## intermetallic MoRuZn (P4/mmm)
r2SCAN meta-GGA results
volume per atom: 14 Å³ per atom

## sodium palladium antimonide (NaPd₂Sb) (Fm-3m)
r2SCAN meta-GGA results
volume per atom: 17 Å³ per atom

## Ca3Mg2AgPb3 (P-6m2)
r2SCAN meta-GGA results
volume per atom: 28 Å³ per atom

## BaN₃Cl (I-4m2)
r2SCAN meta-GGA results
volume per atom: 23 Å³ per atom